First-principles data

formula & symmetry & functional & remark & E$_{form}$ [eV atom⁻¹] \\
\hline
barium ruthenium arsenide BaRuAs$_2$ & R-3m & PBEsol & - & -0.59 \\
RuAu$_3$ intermetallic & Cmmm & BEEF-vdW & - & 0.33 \\
Y$_6$As$_2$PSb$_3$ & C2/m & MACE-MPA-0 (machine-learned potential) & - & -1.35 \\
ZnCoPb$_2$O$_2$Se$_2$ & P3m1 & r2SCAN & not the ground state & -0.90 \\
MoPt$_2$Zn intermetallic & P4/mmm & PET-OMat-S (machine-learned potential) & - & -0.44 \\
GaAl$_2$AsBi$_2$ & P3m1 & LDA & doubtful: it includes the strain energy of another functional's geometry & -0.06 \\
sodium rhodium selenide NaRhSe$_2$ & R-3m & HSE06 & - & -0.90 \\
TiN2O6F2 & P-3 & r2SCAN+D3(BJ) & - & -0.90 \\
lutetium scandium oxide LuScO$_2$ & R-3m & r2SCAN & - & -3.15 \\
potassium sodium phosphide K$_2$NaP & F-43m & PET-OMat-S (machine-learned potential) & - & -0.20 \\
Ta5TiC3 & P3m1 & PBEsol & - & -0.66 \\
LaLu2Y3Bi6 & C2/m & MACE-MPA-0 (machine-learned potential) & - & -0.87 \\
copper aluminum gallium oxide Cu$_2$AlGa$_3$O$_8$ & R-3m & r2SCAN & - & -1.85 \\
barium strontium copper antimonide BaSr$_3$Cu$_4$Sb$_4$ & C2/m & PET-OMat-S (machine-learned potential) & - & -0.68 \\
Cs$_2$SeF$_2$Br$_4$ & I4/mmm & LDA & - & -1.65 \\
MgAg$_5$ intermetallic & P-62m & SevenNet-l3i5 (machine-learned potential) & - & -0.11 \\
AgCu$_2$Al intermetallic & P-6m2 & r2SCAN & - & -0.03 \\
Hf$_2$S$_3$Se & Pm & HSE06 & doubtful: it includes the strain energy of another functional's geometry & -1.69 \\
TaFeCoPb intermetallic & F-43m & PET-OMat-S (machine-learned potential) & - & 0.25 \\
CsKIn2O2 & Cm & r2SCAN+D3(BJ) & - & -1.26 \\
tantalum iridium silicide TaIrSi & F-43m & BLYP & - & -0.74 \\
Ca$_2$SeH$_2$ & I4/mmm & LDA & - & -1.25 \\
InGa5P6 & P3m1 & HSE06 & - & -0.46 \\
sodium zirconium fluoride Na$_2$ZrF$_6$ & P-31m & PET-MAD-S 1.6 (machine-learned potential) & - & -3.66 \\
CdHg$_3$SeTe$_3$ & Pmm2 & LDA & doubtful: it includes the strain energy of another functional's geometry & -0.20 \\
TiHf$_2$SiC$_4$ & P3m1 & WC & - & -0.12 \\
beryllium zinc cadmium selenide BeZnCd$_4$Se$_6$ & Cm & r2SCAN+SOC & - & -0.79 \\
CuHfSiP & P4/nmm & LDA & - & -0.76 \\
Ta$_5$Cr intermetallic & P-3m1 & HSE06 & - & 0.23 \\
Ba2CdH6 & Fm-3m & PBEsol+D3(BJ) & - & -0.39 \\
ScAs$_3$Se$_6$ & R3m & rVV10 & - & -0.49 \\
ScRhZn$_3$Cd intermetallic & R3m & SCAN & doubtful: it includes the strain energy of another functional's geometry & -0.43 \\